According to RPBE + harmonic transition-state theory on rescaled r²SCAN geometries and vibrations, migration of the Ar interstitial in TaN (tantalum nitride) (space group P-6m2, hexagonal) (at rest Ar takes a site of N and pushes that atom out, fastest direction [001], 1 bar Ar, dilute limit, no compound formation) (remark: not checked against measurements; the small cell strains the interstitial, raising its energy; a lower, broken-up form of the interstitial isn't counted; the small cell strains the saddle, raising its energy; a lower path may have been missed; reaching this path from the most stable site may cost more) has a common logarithm of the permeability coefficient in atoms per metre per second at 100 °C of -245.6, a common logarithm of the permeability coefficient in atoms per metre per second at 400 °C of -129.4 and a common logarithm of the permeability coefficient in atoms per metre per second at 800 °C of -75.6.

At the RPBE + harmonic transition-state theory on rescaled r²SCAN geometries and vibrations level, migration of the N interstitial in MoP (molybdenum phosphide) (space group P-6m2, hexagonal) (fastest direction, in the (001) plane, at 1 bar N<sub>2</sub>, assuming a dilute solution and no compound formation) (remark: not checked against measurements) shows a common logarithm of the permeability coefficient in atoms per metre per second at 100 °C of -48.3, a common logarithm of the permeability coefficient in atoms per metre per second at 400 °C of -18.8 and a common logarithm of the permeability coefficient in atoms per metre per second at 800 °C of -5.0.

At the PBEsol + harmonic transition-state theory on rescaled r²SCAN geometries and vibrations level, Cl migration by the interstitial mechanism in Ti2AlN (space group P63/mmc) (in the fastest direction, within the (001) plane, under 1 bar of Cl2, as if the solution stayed dilute and no compound formed) (remark: not checked against measurements; one saddle of the network is mostly a move of host atoms, with an assumed prefactor) shows a common logarithm of the permeability coefficient in atoms per metre per second at 100 °C of -25.2, a common logarithm of the permeability coefficient in atoms per metre per second at 400 °C of -6.3 and a common logarithm of the permeability coefficient in atoms per metre per second at 800 °C of 2.6.

According to PBEsol + harmonic transition-state theory on rescaled r²SCAN geometries and vibrations, migration of the S interstitial in TaSi<sub>2</sub> (tantalum disilicide) (space group P6<sub>2</sub>22, hexagonal) (in its stable configuration S displaces Si and occupies its site, along [001], where diffusion is fastest, H<sub>2</sub>S and H<sub>2</sub> partial pressures of 1 bar each, dilute limit assumed, compound formation neglected) (remark: not checked against measurements; one saddle of the network is mostly a move of host atoms, with an assumed prefactor; reaching this path from the most stable site may cost more) has a common logarithm of the permeability coefficient in atoms per metre per second at 100 °C of -57.7, a common logarithm of the permeability coefficient in atoms per metre per second at 400 °C of -23.4 and a common logarithm of the permeability coefficient in atoms per metre per second at 800 °C of -7.4.

At the r²SCAN + harmonic transition-state theory level, S migration by the interstitial mechanism in IrSi (space group Pnma) (on the way S takes a site of Si and pushes that atom out, in the fastest direction, along [001], under 1 bar of S2, as if the solution stayed dilute and no compound formed) (remark: not checked against measurements; one saddle of the network is mostly a move of host atoms, with an assumed prefactor) shows a common logarithm of the permeability coefficient in atoms per metre per second at 100 °C of -39.2, a common logarithm of the permeability coefficient in atoms per metre per second at 400 °C of -14.0 and a common logarithm of the permeability coefficient in atoms per metre per second at 800 °C of -2.3.

According to r²SCAN + harmonic transition-state theory, migration of the C interstitial in RhSi (rhodium silicide) (space group Pnma, orthorhombic) (along [100], the fastest diffusion direction, p(CH<sub>4</sub>) = p(H<sub>2</sub>) = 1 bar, assuming a dilute solution and no compound formation) (remark: not checked against measurements) has a common logarithm of the permeability coefficient in atoms per metre per second at 100 °C of -45.0, a common logarithm of the permeability coefficient in atoms per metre per second at 400 °C of -12.5 and a common logarithm of the permeability coefficient in atoms per metre per second at 800 °C of 2.7.

At the PBEsol + harmonic transition-state theory on rescaled r²SCAN geometries and vibrations level, He migration by the interstitial mechanism in Pt (space group Fm-3m) (under 1 bar of He, as if the solution stayed dilute and no compound formed) (remark: not checked against measurements; run without spin, though r2SCAN would give the crystal moments; in at least one functional the barrier is too small to resolve; rough, as the barrier is comparable to kT) shows a common logarithm of the permeability coefficient in atoms per metre per second at 100 °C of -53.3, a common logarithm of the permeability coefficient in atoms per metre per second at 400 °C of -22.2 and a common logarithm of the permeability coefficient in atoms per metre per second at 800 °C of -7.8.

According to PBEsol + harmonic transition-state theory on rescaled r²SCAN geometries and vibrations, migration of the S interstitial in Ru (ruthenium) (space group P6<sub>3</sub>/mmc, hexagonal) (fastest direction, in the (001) plane, at 1 bar S<sub>2</sub>, assuming a dilute solution and no compound formation) (remark: not checked against measurements; the small cell strains the interstitial, raising its energy; the small cell strains the saddle, raising its energy) has a common logarithm of the permeability coefficient in atoms per metre per second at 100 °C of -38.7, a common logarithm of the permeability coefficient in atoms per metre per second at 400 °C of -13.8 and a common logarithm of the permeability coefficient in atoms per metre per second at 800 °C of -2.1.

At the PBEsol + harmonic transition-state theory on rescaled r²SCAN geometries and vibrations level, He migration by the interstitial mechanism in Ru2Al3 (space group I4/mmm) (in the fastest direction, within the (001) plane, under 1 bar of He, as if the solution stayed dilute and no compound formed) (remark: not checked against measurements; reaching this path from the most stable site may cost more) shows a common logarithm of the permeability coefficient in atoms per metre per second at 100 °C of -44.8, a common logarithm of the permeability coefficient in atoms per metre per second at 400 °C of -17.7 and a common logarithm of the permeability coefficient in atoms per metre per second at 800 °C of -5.1.

At the PBEsol + harmonic transition-state theory on rescaled r²SCAN geometries and vibrations level, migration of the C interstitial in Nb<sub>2</sub>N (diniobium nitride) (space group P-31m, trigonal) (stable site: C in place of N, N pushed out, fastest path inside the (001) plane, 1 bar partial pressure of both CH<sub>4</sub> and H<sub>2</sub>, dilute, no compound forming) (remark: not checked against measurements; the lowest interstitial has a host atom off its site, which may take a high barrier to reach; in the undisturbed crystal it would dissolve less, bind to vacancies more strongly and perhaps move faster; reaching this path from the most stable site may cost more; beyond the dilute limit, so only a formal value) shows a common logarithm of the permeability coefficient in atoms per metre per second at 100 °C of -21.0, a common logarithm of the permeability coefficient in atoms per metre per second at 400 °C of 0.6 and a common logarithm of the permeability coefficient in atoms per metre per second at 800 °C of 10.9.

According to RPBE + harmonic transition-state theory on rescaled r²SCAN geometries and vibrations, Cl migration by the interstitial mechanism in Ni2Al3 (space group P-3m1) (in the fastest direction, within the (001) plane, under 1 bar of Cl2, as if the solution stayed dilute and no compound formed) (remark: not checked against measurements; the lowest interstitial has a host atom off its site, which may take a high barrier to reach; in the undisturbed crystal it would dissolve less, bind to vacancies much more strongly and perhaps move faster; one hop wasn't confirmed by a DFT saddle, so a barrier may be higher; reaching this path from the most stable site may cost more) has a common logarithm of the permeability coefficient in atoms per metre per second at 100 °C of -23.5, a common logarithm of the permeability coefficient in atoms per metre per second at 400 °C of -5.0 and a common logarithm of the permeability coefficient in atoms per metre per second at 800 °C of 3.6.

At the r²SCAN+rVV10 + harmonic transition-state theory on rescaled r²SCAN geometries and vibrations level, migration of the O interstitial in MoN (molybdenum mononitride) (space group Pnma, orthorhombic) (in its stable configuration O displaces N and occupies its site, along [010], where diffusion is fastest, H<sub>2</sub>O and H<sub>2</sub> partial pressures of 1 bar each, dilute limit assumed, compound formation neglected) (remark: not checked against measurements; the defect's cell may have distorted, which slightly raises its energy; the lowest interstitial has a host atom off its site, which may take a high barrier to reach; in the undisturbed crystal it would dissolve less, bind to vacancies much more strongly and perhaps move faster; the small cell strains the saddle, raising its energy; one saddle of the network is mostly a move of host atoms, with an assumed prefactor; one hop wasn't confirmed by a DFT saddle, so a barrier may be higher; a lower path may have been missed; reaching this path from the most stable site may cost more) shows a common logarithm of the permeability coefficient in atoms per metre per second at 100 °C of -57.9, a common logarithm of the permeability coefficient in atoms per metre per second at 400 °C of -23.2 and a common logarithm of the permeability coefficient in atoms per metre per second at 800 °C of -6.9.